AlBaBO3F2 (P-62c), +0.75% [0001] uniaxial strain; DFT-PBEsol (remark: doubtful); hole mass (harmonic mean over directions): 4.250 m_e
AlB3N4 (Amm2), at 0.5 GPa; rVV10 (remark: doubtful); hole mass (harmonic mean over directions): 1.341 m_e
ordered AlTe0.5Se0.25S0.25 (P3m1); PBE+D3(BJ); hole mass (harmonic mean over directions): 0.369 m_e; shear modulus (Hill average): 17.49 GPa; Young's modulus (Hill average): 43.74 GPa; elastic constant C11: 83.63 GPa; elastic constant C12: 22.71 GPa
Zn2Mg5O7 (I4/mmm), -1.2% [001] uniaxial strain; DFT-PBE; hole mass (harmonic mean over directions): 0.887 m_e; energy relative to the unstrained cell: 0.971 meV/atom; uniaxial stress, positive in tension: -2.518 GPa
ordered Cd0.5Mg0.5S0.5Te0.5 (R3m); DFT-PBEsol; hole mass (harmonic mean over directions): 0.253 m_e
InAl3YN5 (Imm2); DFT-r2SCAN; hole mass (harmonic mean over directions): 0.492 m_e
TiZrHfSiO8 (P2), +2% equibiaxial strain in (100), other strain components zero; DFT-PBEsol (remark: doubtful); hole mass (harmonic mean over directions): 3.279 m_e
Sb2O5 (antimony pentoxide) (P2_1/c); DFT-PBEsol; hole mass (harmonic mean over directions): 0.859 m_e
Ti2LaLiO6 (I-42m); DFT-PBE (remark: doubtful); hole mass (harmonic mean over directions): 2.274 m_e
ordered InGa0.5Al0.5O3 (P-6m2); DFT-r2SCAN; hole mass (harmonic mean over directions): 1.890 m_e; shear modulus (Hill average): 90.41 GPa; Young's modulus (Hill average): 236.2 GPa; elastic constant C11: 308.2 GPa; elastic constant C12: 160.4 GPa
WMoS2Se2 (P-6m2), +1.5% uniaxial strain along [1-100], other dimensions held; DFT (LDA); hole mass (harmonic mean over directions): 0.681 m_e
ordered MgGe0.5Si0.5O3 (R3); DFT-PBEsol; hole mass (harmonic mean over directions): 2.215 m_e
PbO (lead(II) oxide), 2D slab; GLLB-SC (remark: doubtful); hole mass (harmonic mean over directions): 3.507 m_e
BiSbSeTe2, 2D slab; rSCAN; hole mass (harmonic mean over directions): 0.314 m_e
Janus SnSSe (P3m1); PBE+D3(BJ); hole mass (harmonic mean over directions): 0.696 m_e
Hf5SnN8 (R-3m), -1% biaxial strain parallel to (0001); DFT-PBE; hole mass (harmonic mean over directions): 0.636 m_e; energy relative to the unstrained cell: 3.403 meV/atom; mean in-plane stress, positive in tension: -3.986 GPa